Computed values

crystal, method, result
zinc-blende BN(100)/tetragonal Ba2CaWO6(001) stack, r²SCAN+rVV10, interface separation energy 2.32 J m-2; shortest film–substrate distance 1.38 Å; interface dipole (ID) 2.36 eV
interface between Rh(001) and NbN(001), r²SCAN+rVV10, "work of interfacial separation per unit area 3.77 J m-2; effective work of adhesion min(W_sep, 2γ_metal) 3.77 J m-2; contact angle (CA) 77 deg; metal–substrate distance 2.00 Å"